Q: What does PBEsol give for orthorhombic BaSrPd<sub>2</sub>Pb<sub>6</sub> (Amm2, No. 38)?
A: The density of states within about 0.4 eV of the Fermi energy is 0.384 states/eV per atom, the shear modulus (VRH average) is 12.40 GPa, the aggregate Young's modulus Y (VRH) is 34.56 GPa, the Γ-point frequency of the computational cell's topmost phonon branch is 161.9 1/cm, the mixing energy relative to SrPdPb<sub>3</sub> and BaPdPb<sub>3</sub> in the I4mm structure is 0.159 meV per atom and the ν<sub>VRH</sub> is 0.394.

Q: What does r2SCAN+D3(BJ)-ATM+SOC give for monoclinic Y<sub>2</sub>Ag<sub>2</sub>MgGa<sub>2</sub> (C2/m, No. 12)?
A: The formation energy per atom is -0.44 eV per atom.

Q: What does PET-OMAD-S (machine-learned potential) give for the neutral point defect Au<sub>i</sub> in tetragonal BaAuIn<sub>3</sub> (I4mm, No. 107) (25-atom cell, chemical potentials of the pure elements)?
A: The ΔE<sub>f</sub> is 0.72 eV.

Task: estimate the WC result for As substituting for O (site 3 of 3) in Ba2WO3F4 (Cc) (1 in 12) (remark: doubtful: it includes the strain energy of another functional's geometry).
Answer: substitution energy E<sub>sub</sub> 7.20 eV

Task: estimate the HSE06 result for B substituting for Ge in ZnGeO3 (Pnma) (12.5% B).
Answer: computed largest eigenvalue gap in the neighborhood of the Fermi level 2.978 eV, computed energy gap between occupied and unoccupied states 2.978 eV, total spin moment per cell 1 Bohr magnetons and largest local magnetic moment (spin contribution) 0.446 Bohr magnetons

Q: What does PBEsol give for trigonal TiNbFe<sub>4</sub>(10-10) (P-3m1, No. 164) (12.1 Å thin film) (remark: doubtful)?
A: The density of states within about 0.2 eV of the Fermi energy is 1.261 states/eV per atom, the spin polarization near the Fermi level is -12.33 % and the largest local magnetic moment (spin contribution) is 2.129 Bohr magnetons.

Q: What does r²SCAN give for the neutral point defect Pd<sub>Al</sub> in cubic RhPdNiAl (F-43m, No. 216) (32-atom supercell)?
A: The mean radial shift ⟨Δr⟩ of the defect's first neighbours (negative if inward) is 0.081 Å and the maximum change in position of a host atom is 0.083 Å.

Q: What does LAK give for orthorhombic GaIn<sub>5</sub>P<sub>3</sub>Sb<sub>3</sub> (Pmm2, No. 25) (remark: doubtful: it includes the strain energy of another functional's geometry)?
A: The formation energy per atom is -0.35 eV per atom.

Q: What does HSE06 give for the (11-20) surface of PdAu2 (R-3m) (5.7 Å film)?
A: The vacuum work function is 5.07 eV.

Task: estimate the MACE-MPA-0 (machine-learned potential) result for PdPt2NiGe2 (P3m1).
Answer: C44 45.45 GPa, ν<sub>VRH</sub> 0.380, longitudinal sound speed in the polycrystalline material 3.902 km/s, shear sound speed (polycrystalline) 1.715 km/s and elastic-constant Debye temperature T<sub>D</sub> 232.4 K

Task: estimate the PBEsol result for Bi substituting for Sb (4-fold site) in Sr2Pd4PSb3 (P-4m2) (1 in 12).
Answer: density of states within about 0.4 eV of the Fermi energy 0.474 states/eV per atom

Q: What does PBEsol+SOC give for the point defect Fe<sub>Mo</sub> in cubic MoNi<sub>5</sub> (F-43m, No. 216) (1 of 4 replaced)?
A: The density of states within about 0.4 eV of the Fermi energy is 1.083 states/eV per atom, the total spin moment per cell is 5.54 Bohr magnetons, the largest local magnetic moment (spin contribution) is 3.168 Bohr magnetons and the maximum magnitude of the site-projected orbital moment is 0.050 Bohr magnetons.

Task: estimate the r2SCAN+D3(BJ) result for Br substituting for Se in Hf2TiS4Se2 (P-3m1) (1 in 8).
Answer: a-axis length 3.591 Å, lattice parameter c 17.79 Å, mean dopant–neighbour distance over the 3 closest atoms 2.748 Å and volumetric strain based on volume per atom -0.189 %

Task: estimate the HSE06 result for monoclinic Mg<sub>2</sub>GeSiO<sub>6</sub>(010) (P2<sub>1</sub>/c, No. 14) (10.1 Å thin film).
Answer: average distance from each atom to its closest neighbor 1.810 Å, film thickness (nucleus to nucleus) 9.624 Å and min. internuclear distance 1.647 Å

Q: What does PBEsol give for the neutral point defect V<sub>Cd</sub> (site 2 of 4) in orthorhombic Cd<sub>6</sub>SSe<sub>5</sub> (Cmmm, No. 65) (24-atom supercell)?
A: The density of states within about 0.4 eV of the Fermi energy is 0.484 states/eV per atom.

Task: estimate the HSE06 result for the (101) surface of Y3Pt2Ni (P4/mmm) (13.0 Å film).
Answer: vacuum work function 3.55 eV